First-principles data

crystal	system	functional	remark	FS segregation energy from bulk CoSi<sub>2</sub> substitution to the Ru fracture surface (negative = bound) [eV]
Al occupying an interfacial Si site in the coincidence-matched Si-terminated CoSi<sub>2</sub>(111)/Ru(0001) heterostructure	interfacial solute density of one atom per 0.86 nm², 7:13 surface cells in coincidence at 5.2°, ruthenium layer strained by 2% and 2%	DFT-r2SCAN	not checked against measurements; an idealized interface, with no sites tried inside the Ru; the conductor would break within itself first	1.14